{"formula": "Ba₂MnP₂O₈", "sg": "C2/m", "xc": "HSE06", "remark": "doubtful", "hole conductivity effective mass (directional harmonic mean) [m_0]": 1.753}
{"formula": "ordered Cs₀.₅Na₀.₅Br", "sg": "P4/nmm", "case": "at the lattice parameters of CsAgBr₂", "xc": "mTASK", "calculated direct gap Eg,dir [eV]": 8.579}